Computed values

| Crystal | Space group | System | expt. | Theory | Remark | Result |
|---|---|---|---|---|---|---|
| Ba2Pt5Si | I4mm, No. 107 | - | - | HSE06 | - | density of states within about 0.4 eV of the Fermi level 0.280 states/eV per atom |
| iron monoboride | Pnma, No. 62 | - | band gap 0 eV (a metal, no gap) | PBEsol+DMFT | - | computed band gap 0.0 eV |
| (1 1 0)-oriented TiV2Mo surface | Fm-3m, No. 225 | 8.6 Å film | - | PBEsol | - | surface energy 2.5 J/m² |
| MgLa2Cu4Si3 | P-4m2, No. 115 | Ca_Mg, 1 in 4 | - | LDA | doubtful: it includes the strain energy of another functional's geometry | substitution energy 0.6 eV |
| MgHfZn | P4/nmm, No. 129 | - | - | PBEsol | - | formation energy -0.1 eV per atom |
| Co2RhAg2Al5 | Amm2, No. 38 | - | - | r2SCAN | - | density 6.599 g/cm³; mean distance to the nearest neighbour 2.520 Å; lattice constant a 2.784 Å; lattice constant b 4.118 Å; lattice constant c 25.09 Å; mean distance from Ag to its 8 nearest neighbours 2.773 Å |
| AgAlSTe | I212121, No. 24 | Se_Te, 1 in 8 | - | r2SCAN-L | doubtful: it includes the strain energy of another functional's geometry | substitution energy -0.6 eV |
| Sr4Zn2AlSi5 | P-6m2 | Ag substituting for Zn, 1 in 6 | - | OFR2 | doubtful: the cells may differ in a second way, such as a distortion that only some of them made, so their differences needn't come from the stated change | density of states within about 0.4 eV of the Fermi level 0.383 states/eV per atom |
| Au8In2Ge | Immm, No. 71 | - | - | r2SCAN | - | volume 19 Å³ per atom |
| (1 1 1)-oriented Cs2MnBr6 surface | Fm-3m, No. 225 | 12.2 Å film | - | r2SCAN+rVV10 | - | ionization energy 6.3 eV |
| Ti5WZn2 | I4/mmm, No. 139 | - | - | HSE06 | - | density of states within about 0.2 eV of the Fermi level 0.775 states/eV per atom |
| BaCe2ZnS5 | I4/mcm, No. 140 | - | - | HSEsol | doubtful: the cells may be in different spin or electronic states, so their differences needn't come from the stated change | computed widest gap near the Fermi level 1.507 eV; computed gap between filled and empty levels 1.507 eV |
| SrMg11Ni | P-1 | - | - | PBEsol | - | density of states within about 0.4 eV of the Fermi level 0.516 states/eV per atom |
| V3B2 | P4/mbm | As substituting for V (12-fold site), 1 in 18 | - | r2SCAN-L | - | density of states within about 0.4 eV of the Fermi level 0.389 states/eV per atom |
| W4S6TeSe | Pm | - | - | r2SCAN | doubtful | electron effective mass 0.68 electron masses |
| YV4Cu3O12 | Im-3 | neutral Cu vacancy, 40-atom cell | - | r2SCAN+D3(BJ) | doubtful | density of states within about 0.4 eV of the Fermi level 0.286 states/eV per atom; spin polarisation near the Fermi level 96.79 %; net spin moment of the cell 3 μB; largest spin moment on one atom 0.771 μB |
| AgCu4Zn5 | P4/mmm, No. 123 | - | - | r2SCAN+SOC | doubtful: it includes the strain energy of another functional's geometry | formation energy -0.1 eV per atom |
| CsSrBr3 | R3c | (11-20) surface, 8.4 Å film | - | HSE06 | - | electron affinity 1.9 eV |
| (0 0 1)-oriented FePt2Ni6 surface | C2/m, No. 12 | 21.6 Å film | - | SevenNet-0 (machine-learned potential) | - | surface energy 1.6 J/m² |
| Mg5IrPd4 | P4/mmm, No. 123 | Cu_Ir, 1 in 4 | - | HSE06 | - | density of states within about 0.4 eV of the Fermi level 0.230 states/eV per atom |
| Ti2Pt12ZnGa | I4/mmm, No. 139 | - | - | PBEsol | - | density of states within about 0.4 eV of the Fermi level 0.538 states/eV per atom; energy of mixing from TiPt6Ga and TiPt6Zn in the P4/mmm structure -1.725 meV/atom |
| rock-salt gallium(II) telluride | - | Br_Te, 1 in 27 | - | r2SCAN | - | lattice constant a 5.877 Å; mean distance from the doped site to its 6 nearest neighbours 3.069 Å; change in volume per atom 0.486 % |
| Ru2Ir3Co2 | C2/m, No. 12 | - | - | PBEsol | - | magnetic moment 0.3 μB per atom |
| Sc2TeSe | R-3m | neutral Te vacancy, 28-atom cell | - | r2SCAN | - | density of states within about 0.4 eV of the Fermi level 0.630 states/eV per atom |